First-principles data

Ge2Th (No. 141), -0.75% isotropic strain within the (001) plane by DFT-PBEsol -> density of states within about 0.2 eV of the Fermi level 0.543 states/eV per atom, energy relative to the unstrained cell 0.932 meV/atom, mean in-plane stress, positive in tension -1.010 GPa
Al6NbNi2Ti3 (No. 10) by DFT-PBEsol -> volume 14.6 Å³ per atom
Ba2CaO9Sn3 (No. 38) by DFT-PBE -> volume 14.2 Å³ per atom
CdN2RbSc (No. 115) by DFT-PBE -> hole mass (harmonic mean over directions) 1.627 m_e, shear modulus (Hill average) 17.25 GPa, Young's modulus (Hill average) 45.88 GPa, elastic constant C11 102.3 GPa, elastic constant C12 56.02 GPa
AlRhCu2 (P4/mmm) by DFT-PBE -> density 8.241 g/cm³, mean distance to the nearest neighbour 2.556 Å, lattice constant a 3.614 Å, lattice constant c 3.964 Å, mean distance from the Rh site to its 12 nearest neighbours 2.640 Å
V2H (I41/amd), -3% biaxial strain in the (001) plane by MACE-MPA-0 (machine-learned potential) -> volume 9.5 Å³ per atom
MgNi2In (Fm-3m), on the lattice of MgAg2In by DFT-r2SCAN -> net moment 0.26 μB per atom
t-HfO2 by HSE06@PBE -> computed smallest direct gap 6.510 eV [measured: HfO2 (phase not stated): smallest direct gap = 5.9 eV]
Ge2Ru2Th (No. 139) by r²SCAN+SOC -> density of states within about 0.2 eV of the Fermi level 0.447 states/eV per atom
FeNiGe (P63/mmc) by DFT-PBE -> volume 12.3 Å³ per atom
HfSe2, two-dimensional (2D) nanosheet, biaxial in-plane strain ε = +1.6% by DFT-PBE -> electron affinity 5.04 eV
TiSi2O6 (C222), at 4 GPa by MACE-MPA-0 (machine-learned potential) -> volume 15.4 Å³ per atom